With HSE06 ΔSCF on r2SCAN geometries, we obtain for a pair made of arsenic incorporated on the silicon sublattice and interstitial fluorine (As<sub>Si</sub>–F<sub>i</sub>) in 4H-SiC (4H polytype, charge 0, on the Si site with 4 C at 1.88 to 1.89 Å, atom: C with 3 Si at 1.85 to 1.96 Å, 1 As at 1.95 Å and 1 F at 2.26 Å, 2.0 Å from the defect) (remark: such values missed their lab check) a core-level C 1s binding-energy shift (relative to the same site in the perfect crystal) of 0.54 eV and a core-level C 1s binding-energy shift (relative to the mean over C's sites in the perfect crystal) of 0.52 eV. With LAK on r2SCAN geometries, we obtain for a Zn atom (bonded to 5 O and 1 H; to 5 O without the defect; 1.86 Å from the defect) at an O vacancy holding two H (charge 0; as two H on metals; the missing O was bonded to 3 Ga and 1 Zn; nearest metals Ga at 1.7 Å, Ga at 2.0 Å, Ga at 2.4 Å, Zn at 2.7 Å and Ga at 3.5 Å) in amorphous In-Ga-Zn oxide (In:Ga:Zn = 1:4:1) (remark: such values missed their lab check; a learned potential made the glass) a quadrupole coupling C_Q of ⁶⁷Zn of -29.6 MHz. Calculations on wurtzite AlN alloyed with Zn and Hf at 16.7% and 16.7% of the cation sites, respectively ((0001) epitaxial film, biaxial strain of -3%, alloy modelled by one Al<sub>32</sub>Zn<sub>8</sub>Hf<sub>8</sub>N<sub>48</sub> SQS, spatially uniform P reversal passing through hexagonal BN-like layers) with HSE06 on r2SCAN+rVV10 geometries yield a theoretical band gap (at the transition state) of 3.20 eV. With LDA on r2SCAN+rVV10 geometries, we obtain for an unsupported (001) nanosheet comprising 6 cationic layers of orthorhombic Pca21-Hf<sub>0.5</sub>Zr<sub>0.5</sub>O<sub>2</sub> (c-axis polar, Hf and Zr planes alternating, (1×2) cell, 2 OH⁻ adsorbed at the positive polar face and 2 H⁺ at the negative polar face, 1 Zn substituted for Hf and 1 O vacancy in each 53 Å² cell, dopants in the first cation layer of the negative polar face) (remark: not checked against measurements; includes a lasting rearrangement of the host) a solution energy (taking up wurtzite ZnO and giving off monoclinic HfO2) of -0.298 eV per Zn.